hydroxylated m-ZrO₂(-111) with 4.5 × 10¹⁴ bridging OH/cm², reaction C4H9S* + H2 → BuSH + H* at a full inhibitor layer of butanethiol (bound by BuSH + OH* → C4H9S* + H2O; 3.0 per nm²), slab cell with a surface area of 1.33 nm² / optB88-vdW//r²SCAN+rVV10 (remark: r2SCAN+rVV10 missed its lab check on layers' densities and losses; a higher saddle may lie on the way; the reference surface relaxed to a lower form; the surface rearranged as it relaxed) / barrier height measured from the adsorbed state 0.86 eV / transition-state energy relative to the separated reactants 0.77 eV